Crystal; Space group; Method; Result
V3Mn4Fe; P4/mmm; r²SCAN; "mean Bader effective charge QB of V 0.60 e; mean Bader effective charge QB of Mn -0.40 e; mean Bader effective charge QB of Fe -0.21 e"
Rb₂Ga₂Sb₂Se; C2/m, monoclinic; r²SCAN+rVV10; "mean Bader effective charge QB of Rb 0.78 e; mean Bader effective charge QB of Ga 0.51 e; mean Bader effective charge QB of Sb -0.74 e; mean Bader effective charge QB of Se -1.11 e"